Calculated properties

PBE0-D3(BJ)/SMD//B3LYP-D4 gives aqueous-phase water attack on the phosphosilicate glass (PSG) model cluster SiF3-OPO(OH)2 with rupture of the Si–O bond (in neat water with 3 additional explicit waters, associative route) (remark: this method missed its lab check) an effective activation Gibbs energy at 25 °C (maximum rise above the lowest preceding minimum, reactants included) of 20.8 kJ/mol and a per-bond log10 TST rate (rate in s⁻¹) in water alone at T = 25 °C of 9.1.